Calculated properties

| compound | space group | method | result | expt. |
|---|---|---|---|---|
| Hg8Cd3FeTe12 | P1 | r2SCAN+rVV10 | theoretical density 7.17 g cm⁻³; energy relative to competing phases 21 meV/atom; cohesion energy 2.09 eV atom⁻¹ | - |
| HfTi7N8 | Fm-3m | r²SCAN | theoretical density 6.64 g cm⁻³; energy relative to competing phases 20 meV/atom; cohesion energy 6.76 eV atom⁻¹; electronic density of states at the Fermi level N(E<sub>F</sub>) 0.43 per eV per atom | - |
| RbBC<sub>4</sub>N<sub>4</sub> | I4<sub>1</sub>/a | r2SCAN+rVV10 | theoretical density 1.88 g cm⁻³; energy relative to competing phases 419 meV/atom; cohesion energy 5.74 eV atom⁻¹ | density = 1.764 g/cm³ (tetragonal, calculated from X-ray cell) |
| Cu2BeGeSe4 | I-4 | r²SCAN | theoretical density 5.38 g cm⁻³; energy relative to competing phases 8 meV/atom; cohesion energy 3.65 eV atom⁻¹ | - |
| Ba<sub>8</sub>Ti<sub>3</sub>Nb<sub>4</sub>O<sub>24</sub> | P3m1 | r²SCAN | theoretical density 6.03 g cm⁻³; energy relative to competing phases 20 meV/atom; cohesion energy 6.45 eV atom⁻¹ | - |
| Sb<sub>2</sub>Se<sub>2</sub>S | R-3m | r2SCAN+rVV10 | theoretical density 5.50 g cm⁻³; energy relative to competing phases 24 meV/atom; cohesion energy 3.09 eV atom⁻¹ | - |
| β-CdP<sub>2</sub> | - | r²SCAN | theoretical density 4.14 g cm⁻³; energy relative to competing phases -46 meV/atom; cohesion energy 2.83 eV atom⁻¹ | CdP2 (α, Pna21): density = 4.18 g/cm³ (single crystal, X-ray) |
| CuHg<sub>2</sub>InS<sub>4</sub> | I-4 | r²SCAN | theoretical density 6.27 g cm⁻³; energy relative to competing phases 10 meV/atom; cohesion energy 2.80 eV atom⁻¹ | - |
| β-GeSe2 | P21/c | r2SCAN+rVV10 | theoretical density 4.34 g cm⁻³; energy relative to competing phases 9 meV/atom; cohesion energy 3.45 eV atom⁻¹ | density = 4.39 g/cm³ (layered, α-GeS2 type); GeSe2 (phase not stated): cohesive energy = 3.14 eV per atom (heats of formation) |
| Hg<sub>2</sub>ZnTe<sub>3</sub> | Cc | r2SCAN+rVV10 | theoretical density 7.26 g cm⁻³; energy relative to competing phases 5 meV/atom; cohesion energy 2.04 eV atom⁻¹ | - |
| LaPO4 | P21/c | r²SCAN | theoretical density 5.04 g cm⁻³; cohesion energy 6.40 eV atom⁻¹ | density = 5.08 g/cm³ (monazite, calculated from cell) |
| ScGa2 | P6/mmm | r²SCAN | theoretical density 5.84 g cm⁻³; energy relative to competing phases 12 meV/atom; cohesion energy 3.85 eV atom⁻¹; electronic density of states at the Fermi level N(E<sub>F</sub>) 0.37 per eV per atom | - |
| Zr3C | R-3m | PBEsol | theoretical density 6.53 g cm⁻³; energy relative to competing phases 77 meV/atom; electronic density of states at the Fermi level N(E<sub>F</sub>) 0.98 per eV per atom | - |
| NbGa<sub>3</sub> | I4/mmm | r²SCAN | theoretical density 8.00 g cm⁻³; energy relative to competing phases -20 meV/atom; cohesion energy 4.07 eV atom⁻¹; electronic density of states at the Fermi level N(E<sub>F</sub>) 0.15 per eV per atom | - |
| CaIrAl4Si2 | P4/mmm | r²SCAN | theoretical density 4.59 g cm⁻³; energy relative to competing phases -34 meV/atom; cohesion energy 4.71 eV atom⁻¹; electronic density of states at the Fermi level N(E<sub>F</sub>) 0.18 per eV per atom | - |
| SrPbO2 | P21/m | rev-vdW-DF2 | theoretical density 6.92 g cm⁻³; energy relative to competing phases 24 meV/atom | - |
| Ru<sub>16</sub>GaSi<sub>15</sub> | Fm-3m | r²SCAN | theoretical density 8.81 g cm⁻³; energy relative to competing phases 5 meV/atom; cohesion energy 6.07 eV atom⁻¹; electronic density of states at the Fermi level N(E<sub>F</sub>) 0.13 per eV per atom | - |
| Mg<sub>17</sub>AgAl<sub>11</sub> | Cm | r²SCAN | theoretical density 2.39 g cm⁻³; energy relative to competing phases 1 meV/atom; cohesion energy 2.50 eV atom⁻¹; electronic density of states at the Fermi level N(E<sub>F</sub>) 0.32 per eV per atom | - |
| Hf2SnC MAX phase | P63/mmc | PBEsol | theoretical density 11.95 g cm⁻³; energy relative to competing phases -36 meV/atom; electronic density of states at the Fermi level N(E<sub>F</sub>) 0.39 per eV per atom | density = 11.8 g/cm³ (theoretical density from lattice parameters) |
| MoP<sub>4</sub> | C2/c | r²SCAN | theoretical density 4.49 g cm⁻³; cohesion energy 4.23 eV atom⁻¹; electronic density of states at the Fermi level N(E<sub>F</sub>) 0.06 per eV per atom | - |
| Ni<sub>5</sub>(TeO<sub>3</sub>)<sub>4</sub>Br<sub>2</sub> | C2/c | r2SCAN+U+rVV10 | theoretical density 5.48 g cm⁻³; energy relative to competing phases 5 meV/atom | - |
| MgHg<sub>2</sub>Se<sub>3</sub> | Cc | r2SCAN+rVV10 | theoretical density 6.56 g cm⁻³; energy relative to competing phases 36 meV/atom; cohesion energy 2.52 eV atom⁻¹ | - |
| La<sub>2</sub>NiGaSi<sub>2</sub> | Pmm2 | r²SCAN | theoretical density 5.89 g cm⁻³; energy relative to competing phases 18 meV/atom; cohesion energy 4.93 eV atom⁻¹; electronic density of states at the Fermi level N(E<sub>F</sub>) 0.52 per eV per atom | - |
| Bi<sub>2</sub>OS<sub>2</sub> | P4/nmm | vdW-DF3-opt2 | theoretical density 7.55 g cm⁻³; energy relative to competing phases -6 meV/atom | - |